Cd2SeTe in R3m, on the lattice of Hg2SeTe
functional: MACE-MPA-0 (machine-learned potential)
elastic constant C44: 10.66 GPa
Poisson's ratio (Hill average): 0.327
longitudinal speed of sound in a polycrystal: 3.084 km/s
transverse speed of sound in a polycrystal: 1.565 km/s
elastic Debye temperature: 161.1 K